Relaxed structures from a DFT study of Bi on Ge's site next to a vacancy of Ge in Ge (Fd-3m); at the measured lattice

They can include metastable forms, forms that only their symmetry keeps from distorting, and reference structures, such as a clean host or a free molecule. Many lattices were held, and may come from another functional. Learned potentials proposed many of the starting structures, and made any amorphous part.

A supercell with the defect (1 Bi and 214 Ge atoms, charge -2, net moment 1 μB), relaxed in HSE06:
215
Lattice="-16.9712 0.0001 0 -0.0001 16.9732 0 0 0 -16.9735" pbc="T T T"
Ge -16.267 0.704 -16.266
Ge -10.605 0.702 -16.262
Ge -4.95 0.702 -16.26
Ge -13.429 3.532 -16.266
Ge -7.786 3.532 -16.265
Ge -2.127 3.536 -16.26
Ge -16.261 6.357 -16.267
Ge -10.601 6.37 -16.265
Ge -4.981 6.374 -16.253
Ge -13.438 9.199 -16.261
Ge -7.742 9.186 -16.251
Ge -16.28 12.043 -16.266
Ge -10.601 12.021 -16.261
Ge -7.765 14.839 -16.255
Ge -2.12 14.839 -16.269
Ge -13.431 14.856 -16.263
Ge -4.738 11.886 -16.019
Bi -2.466 9.514 -15.918
Ge -0.71 2.119 -14.85
Ge -14.844 4.946 -14.852
Ge -3.534 4.964 -14.853
Ge -12.017 7.786 -14.852
Ge -14.865 10.609 -14.854
Ge -9.171 10.61 -14.851
Ge -12.019 13.434 -14.852
Ge -6.32 13.404 -14.875
Ge -14.856 16.261 -14.851
Ge -9.185 16.262 -14.851
Ge -3.536 16.255 -14.851
Ge -12.016 2.118 -14.848
Ge -6.361 2.126 -14.85
Ge -9.188 4.957 -14.85
Ge -0.687 7.745 -14.828
Ge -6.301 7.842 -14.782
Ge -0.766 13.397 -14.811
Ge -4.726 9.434 -13.658
Ge -2.359 11.889 -13.641
Ge -7.76 6.381 -13.453
Ge -13.44 0.702 -13.44
Ge -7.782 0.712 -13.433
Ge -2.128 0.702 -13.437
Ge -16.271 3.537 -13.434
Ge -10.608 3.544 -13.44
Ge -4.949 3.545 -13.438
Ge -13.439 6.372 -13.438
Ge -2.135 6.373 -13.406
Ge -16.277 9.195 -13.424
Ge -10.598 9.197 -13.438
Ge -13.443 12.02 -13.439
Ge -7.752 12.023 -13.426
Ge -16.281 14.837 -13.448
Ge -10.603 14.846 -13.435
Ge -4.96 14.846 -13.429
Ge -3.606 7.841 -12.085
Ge -6.301 10.555 -12.086
Ge -0.799 10.641 -12.108
Ge -3.518 13.403 -12.067
Ge -14.851 2.12 -12.026
Ge -9.196 2.13 -12.023
Ge -3.538 2.126 -12.026
Ge -0.714 4.948 -12.019
Ge -12.021 4.959 -12.025
Ge -6.363 4.961 -12.024
Ge -14.85 7.788 -12.019
Ge -9.182 7.781 -12.025
Ge -12.017 10.611 -12.029
Ge -14.86 13.434 -12.026
Ge -9.185 13.434 -12.026
Ge -12.023 16.26 -12.028
Ge -6.365 16.274 -12.023
Ge -0.709 16.258 -12.027
Ge -16.269 0.703 -10.612
Ge -10.611 0.705 -10.612
Ge -4.955 0.712 -10.605
Ge -13.439 3.542 -10.612
Ge -7.775 3.542 -10.612
Ge -2.123 3.532 -10.601
Ge -16.271 6.369 -10.609
Ge -10.605 6.372 -10.612
Ge -4.934 6.38 -10.626
Ge -13.431 9.199 -10.605
Ge -7.756 9.209 -10.631
Ge -2.137 9.184 -10.644
Ge -16.308 12.009 -10.648
Ge -10.6 12.022 -10.612
Ge -4.964 12.022 -10.634
Ge -13.439 14.846 -10.611
Ge -2.133 14.837 -10.624
Ge -7.779 14.851 -10.608
Ge -12.022 2.126 -9.198
Ge -6.364 2.13 -9.191
Ge -0.71 2.115 -9.193
Ge -14.853 4.957 -9.197
Ge -9.189 4.958 -9.198
Ge -3.538 4.957 -9.199
Ge -12.016 7.785 -9.194
Ge -6.362 7.781 -9.205
Ge -0.716 7.79 -9.206
Ge -14.866 10.612 -9.211
Ge -9.184 10.605 -9.203
Ge -3.536 10.61 -9.215
Ge -12.021 13.432 -9.2
Ge -6.361 13.434 -9.202
Ge -0.711 13.434 -9.204
Ge -14.852 16.262 -9.2
Ge -9.192 16.265 -9.196
Ge -3.537 16.262 -9.202
Ge -13.44 0.705 -7.783
Ge -7.776 0.706 -7.776
Ge -2.125 0.702 -7.782
Ge -16.269 3.538 -7.781
Ge -10.604 3.542 -7.783
Ge -4.947 3.544 -7.778
Ge -13.437 6.372 -7.782
Ge -7.775 6.372 -7.782
Ge -2.123 6.37 -7.786
Ge -16.27 9.195 -7.785
Ge -10.603 9.199 -7.783
Ge -4.949 9.196 -7.789
Ge -13.442 12.023 -7.785
Ge -7.775 12.022 -7.787
Ge -2.127 12.02 -7.785
Ge -16.267 14.847 -7.784
Ge -10.608 14.847 -7.779
Ge -4.953 14.846 -7.783
Ge -14.853 2.122 -6.367
Ge -9.189 2.126 -6.364
Ge -3.54 2.118 -6.37
Ge -12.019 4.957 -6.367
Ge -6.362 4.959 -6.365
Ge -0.71 4.956 -6.369
Ge -14.85 7.787 -6.369
Ge -9.192 7.785 -6.37
Ge -3.535 7.786 -6.37
Ge -12.016 10.609 -6.371
Ge -6.358 10.611 -6.369
Ge -0.712 10.612 -6.369
Ge -14.856 13.433 -6.367
Ge -9.187 13.433 -6.366
Ge -3.537 13.434 -6.367
Ge -12.022 16.263 -6.365
Ge -6.359 16.261 -6.363
Ge -0.71 16.264 -6.373
Ge -16.267 0.701 -4.952
Ge -2.122 3.532 -4.958
Ge -16.268 6.372 -4.951
Ge -13.432 9.199 -4.954
Ge -7.782 9.2 -4.954
Ge -2.126 14.856 -4.955
Ge -10.604 0.705 -4.947
Ge -4.947 0.702 -4.946
Ge -13.437 3.538 -4.95
Ge -7.775 3.542 -4.947
Ge -10.604 6.372 -4.95
Ge -4.949 6.372 -4.946
Ge -2.127 9.199 -4.948
Ge -16.271 12.022 -4.947
Ge -10.601 12.024 -4.944
Ge -4.948 12.02 -4.943
Ge -13.44 14.846 -4.948
Ge -7.776 14.845 -4.947
Ge -12.02 2.123 -3.533
Ge -6.362 2.121 -3.535
Ge -0.71 2.119 -3.54
Ge -3.535 4.946 -3.542
Ge -14.85 4.958 -3.536
Ge -9.19 4.957 -3.533
Ge -12.018 7.786 -3.536
Ge -6.368 7.789 -3.535
Ge -0.709 7.787 -3.534
Ge -14.845 10.61 -3.541
Ge -9.176 10.613 -3.519
Ge -3.534 10.609 -3.521
Ge -12.02 13.433 -3.531
Ge -6.361 13.435 -3.526
Ge -0.716 13.441 -3.537
Ge -14.854 16.261 -3.533
Ge -9.187 16.262 -3.534
Ge -3.539 16.261 -3.531
Ge -13.434 0.701 -2.119
Ge -7.775 0.704 -2.116
Ge -2.123 0.703 -2.12
Ge -16.263 3.53 -2.123
Ge -10.606 3.539 -2.117
Ge -4.953 3.538 -2.115
Ge -13.436 6.372 -2.118
Ge -7.778 6.369 -2.115
Ge -2.12 6.357 -2.123
Ge -16.263 9.202 -2.123
Ge -10.601 9.196 -2.115
Ge -4.966 9.198 -2.105
Ge -13.44 12.022 -2.115
Ge -7.739 12.009 -2.078
Ge -2.124 12.044 -2.104
Ge -16.27 14.85 -2.116
Ge -10.603 14.847 -2.119
Ge -4.939 14.838 -2.106
Ge -14.846 2.119 -0.704
Ge -9.195 2.116 -0.705
Ge -3.537 2.119 -0.704
Ge -6.369 4.949 -0.7
Ge -0.706 4.942 -0.708
Ge -12.018 4.957 -0.705
Ge -3.559 7.747 -0.725
Ge -14.852 7.787 -0.706
Ge -9.18 7.791 -0.698
Ge -12.018 10.612 -0.703
Ge -0.694 10.618 -0.721
Ge -14.849 13.442 -0.7
Ge -9.183 13.435 -0.704
Ge -12.013 16.264 -0.705
Ge -6.361 16.258 -0.705
Ge -0.713 16.265 -0.702
Ge -6.278 10.646 -0.612
Ge -3.583 13.395 -0.649
